r2SCAN+rVV10 run on freestanding HfO2 membrane with (112) faces and 8 cation layers, derived from the tetragonal P42/nmc polymorph, Miller indices based on a 3.6 × 3.6 × 5.2 Å unit cell, replacement of 3 O with 2 N, 1 such per 36 Å² cell on each surface (remark: not checked against measurements; the film left that phase as it relaxed, and what it became depends on the search) finished: eff. coordination no., cation layer 7 from the higher-vacuum-level side = 6.0, eff. coordination no., cation layer 8 from the higher-vacuum-level side = 4.8
RPBE ΔSCF on r2SCAN+rVV10 geometries run on bare Ru(0001) surface, C atom (in C13H17HfO; bonded to 3 H and O) of reacted Hf(MeCp)2Me(OMe) (split into C13H17HfO (on Ru) and CH3 (on Ru)), coverage 0.63 × 10¹⁴ cm⁻² (remark: its lab check passed, but had no case like this; other products may be lower) finished: binding energy Eb of the carbon 1s level with respect to the Fermi energy after calibration to one experimental line = 286.12 eV
optB88-vdW//r2SCAN+rVV10 run on a-Si3N4 with 4.3 NH2/nm² and 4.3 NH/nm², reaction N-H* + MoO2(acac)2 → N-MoO2(acac)* + Hacac (MoO2(acac)2 = bis(acetylacetonato)dioxomolybdenum) at a full inhibitor layer of acetylacetone (enol) (bound by Hacac + NH2* → C5H7O2* + NH3; 3.4 per nm²), less one molecule per cell,, 1.16 nm² of surface per supercell (remark: not checked against measurements; crowded by its periodic images; its edge-sharing tetrahedra may be unusually reactive; one patch of a glass that a learned potential made; the slab has a lower form) finished: energy barrier with respect to the adsorbed state = 2.07 eV
r2SCAN run on O interstitial in low-density amorphous InGaZnO4 (4.75 g/cm³), at a site where it rests at charge 0 as a peroxide ion, with O bonded to Ga at 1.86 Å, and O bonded to Zn at 1.97 Å, In at 2.14 Å (remark: a learned potential made the glass; not checked against measurements, and a related check on crystals missed; a single hole may be bound too weakly; one site in one model) finished: charge-state transition level (0/-1) under the CBM = 0.75 eV, charge-state transition level (-1/-2) under the CBM = 0.91 eV, acceptor ionization energy (0/-1) = 0.70 eV, charge-state transition level (-1/-2) referenced to the VBM = 0.53 eV
r2SCAN+rVV10 run on one Rh atom on substrate-free graphene with a complex of one C vacancy and 3 N substitutionals on its rim sites, at the first-order saddle point of the penetration path finished: out-of-plane distance from the centre plane of the sheet = 0.84 Å, Bader charge on the Rh atom = 0.78 e, local magnetic moment on the Rh atom from Hirshfeld partitioning = 0.00 μB, total magnetic moment = 0 μB, distance of closest approach between Rh and N atoms = 1.80 Å, distance of closest approach between Rh and C atoms = 2.29 Å
r2SCAN run on ZrO2:La,Gd (antipolar Pbca, La = 3.12% of cations, Gd = 3.12% of cations, compensating V_O = 1.56% of O sites), zero external stress, random alloy modelled by one Zr30LaGdO63 SQS (remark: not checked against measurements) finished: smallest of the three pseudocubic lattice parameters = 5.066 Å, pseudocubic lattice parameter bpc, with apc ≤ bpc ≤ cpc = 5.135 Å, long-axis lattice parameter of the pseudocubic cell = 5.292 Å
PBEsol run on AlN(10-10) with all Al on-top sites singly occupied by NH2 and all N on-top sites by H, band of the symmetric N-H stretch of weakly hydrogen-bonded NH2 bonded to Al and Hf (one mode per cell) at the reacting site after the step N-H* + Hf(NEtMe)4 → N-Hf(NEtMe)3* + HNEtMe, computational cell 0.9 nm² in area (remark: the product may have lower forms) finished: average length of the stretching bonds = 1.034 Å
HSE06 on r2SCAN geometries run on In-Ga-Zn oxide (amorphous, 5:1:6 metal atomic ratio), O atom (bonded to 3 In and 1 Zn; 3.56 Å from the defect) at interstitial H (charge -1; as a hydroxyl; nearest metals In at 2.6 Å, In at 2.7 Å, In at 2.7 Å, Zn at 2.8 Å and Ga at 2.9 Å) (remark: such values missed their lab check; a learned potential made the glass; metals trap two of the electrons, and in HSE06 such forms are almost never as stable as charge +1; includes a lasting rearrangement of the glass) finished: nuclear quadrupole coupling constant C_Q of ¹⁷O = 1.93 MHz